Calculated properties

According to rev-vdW-DF2, the reaction Rh(cyclo[C(CHCH3)CHCHCHCH])(cod)* → Rh(cod)* + cyclo[C(CHCH3)CHCHCHCH]* on Rh(211) (cod: 1,5-cyclooctadiene) has a Rh–C distance in the transition state, breaking bond of 2.92 Å, a magnitude of the imaginary frequency at the transition state in the rigid-slab approximation of 54 cm⁻¹, a q_Bader(ads) at the TS of -0.25 e and an E_ZPE(TS) − E_ZPE(IS) of -0.02 eV.